KAuS2 (Cmcm), on the lattice of RbAuS2 | HSE06 hybrid DFT | theoretical electronic band gap: 1.94 eV
ZrAu6Al (P4/mmm) | GGA-PBEsol | ΔH_f: -0.27 eV atom⁻¹